Simulation summary

r²SCAN predicts that TiTa2Nb2N5 (space group #160) (at a pressure of 8 GPa) has an average DOS within approximately ±0.2 eV of the Fermi level of 0.428 states/eV per atom.

r²SCAN predicts that Re3Ir5 (space group #25) has an average DOS within approximately ±0.2 eV of the Fermi level of 0.656 states/eV per atom.

GGA-PBE gives Ni3Ga2Sn2 (space group #8) (+2% strain along [100], no Poisson relaxation) an average DOS within approximately ±0.2 eV of the Fermi level of 0.486 states/eV per atom, a strain energy per atom of 2.545 meV/atom and a σ (uniaxial, tension positive) of 2.835 GPa.

PW91 predicts that KScPb2O6 (space group #38) (at a pressure of 12 GPa) has an average DOS within approximately ±0.2 eV of the Fermi level of 0.043 states/eV per atom.

DFT-LDA predicts that a sheet of TaTe2 (+1.5% biaxial strain in its plane) has an average DOS within approximately ±0.2 eV of the Fermi level of 0.954 states/eV per atom, a strain energy per atom of 4.090 meV/atom and a mean normal membrane stress (tension positive) of 1.467 N/m.

GGA-PBEsol predicts that an isolated sheet of RhO2 (in-plane strain: -1%, biaxial) has an average DOS within approximately ±0.2 eV of the Fermi level of 0.945 states/eV per atom, a strain energy per atom of 3.624 meV/atom and a mean normal membrane stress (tension positive) of -2.031 N/m.

GGA-PBEsol predicts that RuNiAl4 (space group #166) (under biaxial strain of +3% in the (10-10) plane) has an average DOS within approximately ±0.2 eV of the Fermi level of 0.542 states/eV per atom, a strain energy per atom of 14.79 meV/atom and a mean in-plane stress (negative in compression) of 4.980 GPa.

GGA-PBE predicts that BaZrPI (space group #160) (remark: doubtful) has an average DOS within approximately ±0.2 eV of the Fermi level of 0.364 states/eV per atom.

GGA-PBE gives Sb2Ga2PAs3 (space group #160) an average DOS within approximately ±0.2 eV of the Fermi level of 0.386 states/eV per atom.

GGA-PBEsol gives Ru2RhNi (space group P2/m) (at 5 GPa) an average DOS within approximately ±0.2 eV of the Fermi level of 1.282 states/eV per atom and a mean Fermi velocity ⟨v_F⟩ of 3.656 10⁵ m/s.

GGA-PBEsol predicts that AgCrTe2 (space group P-3m1) has an average DOS within approximately ±0.2 eV of the Fermi level of 0.296 states/eV per atom, a mean Fermi velocity ⟨v_F⟩ of 4.279 10⁵ m/s, a spin polarization ratio near the Fermi energy of 60.62 % and a largest local spin magnetic moment μ_spin of 3.130 μB.

optB88-vdW gives PtTe (space group #166) (under biaxial strain of -1.2% in the (10-10) plane) an average DOS within approximately ±0.2 eV of the Fermi level of 0.516 states/eV per atom, a mean Fermi velocity ⟨v_F⟩ of 7.327 10⁵ m/s, a strain energy per atom of 1.914 meV/atom and a mean in-plane stress (negative in compression) of -1.037 GPa.

GGA-PBEsol gives Ti2NbN3 (space group #71) (+2.25% (001) biaxial strain, out-of-plane dimension fixed) an average DOS within approximately ±0.2 eV of the Fermi level of 0.432 states/eV per atom, a strain energy per atom of 19.94 meV/atom and a mean in-plane stress (negative in compression) of 14.84 GPa.

WC predicts that Ti2WMoSi4 (space group #6) (under biaxial strain of +3% in the (001) plane) has an average DOS within approximately ±0.2 eV of the Fermi level of 0.446 states/eV per atom.

r²SCAN predicts that an isolated sheet of ZrTe2 has an average DOS within approximately ±0.2 eV of the Fermi level of 0.167 states/eV per atom.

GGA-PBE gives YTiO3 (space group #221) (in the unit cell of YAlO3) an average DOS within approximately ±0.2 eV of the Fermi level of 0.315 states/eV per atom.

GGA-PBE gives NbTiSi2 (space group #187) an average DOS within approximately ±0.2 eV of the Fermi level of 0.490 states/eV per atom and a mean Fermi velocity ⟨v_F⟩ of 5.656 10⁵ m/s.

GGA-PBE predicts that BaCuZrO4 (space group #107) (at a pressure of 8 GPa) (remark: doubtful) has an average DOS within approximately ±0.2 eV of the Fermi level of 0.093 states/eV per atom.

GGA-PBE gives Cu4Co3Ni (space group #123) (remark: doubtful) an average DOS within approximately ±0.2 eV of the Fermi level of 1.097 states/eV per atom.

GGA-PBEsol gives TiMoRh3Co3 (space group P4mm) (+0.8% biaxial strain in the (001) plane) an average DOS within approximately ±0.2 eV of the Fermi level of 0.823 states/eV per atom, a strain energy per atom of 2.134 meV/atom and a mean in-plane stress (negative in compression) of 3.286 GPa.

RPBE predicts that an isolated sheet of TiSSe (+3% in-plane uniaxial strain perpendicular to the shortest lattice vector, other dimensions fixed) has an average DOS within approximately ±0.2 eV of the Fermi level of 0.147 states/eV per atom, a strain energy per atom of 5.052 meV/atom and a σ_2D (uniaxial, tensile positive) of 1.826 N/m.

LDA (VWN) gives TaW4CN4 (space group #187) (under biaxial strain of +2% in the (0001) plane) (remark: doubtful: the k-mesh, or the interpolation on it, may be too coarse) an average DOS within approximately ±0.2 eV of the Fermi level of 0.404 states/eV per atom.

DFT-LDA gives AuCuSn2 (space group #58) (-1% [001] uniaxial strain) an average DOS within approximately ±0.2 eV of the Fermi level of 0.315 states/eV per atom, a strain energy per atom of 0.259 meV/atom and a σ (uniaxial, tension positive) of -0.558 GPa.

GGA-PBEsol gives Nb2WMo2 (space group I4/mmm) (-3% uniaxial strain along [100]) an average DOS within approximately ±0.2 eV of the Fermi level of 0.533 states/eV per atom.